r²SCAN+rVV10 gives isopropanol adsorbed on clean Al(111) (not dissociated, surface concentration 0.91E14 cm-2) a minimum O-Al distance between adsorbate O and surface Al of 2.00 Å and a largest change in d(C–O) from the free to the adsorbed molecule of 0.039 Å.

rev-vdW-DF2 gives Ru(acac)2(CO)2 adsorbed on Al-terminated RuAl(100) precovered with 4.3 C2H5 per nm² (1.61 nm² cell, acac: acetylacetonate) a nearest surface Al distance from adsorbate O of 1.85 Å, a nearest surface Al distance from adsorbate C of 2.42 Å, a longest C-C bond length in the adsorbate of 1.50 Å, a max. C-O bond length (adsorbate) of 1.41 Å, a max. Ru-C bond length (adsorbate) of 2.44 Å and an intra-adsorbate Ru–O bond length of 2.16 Å.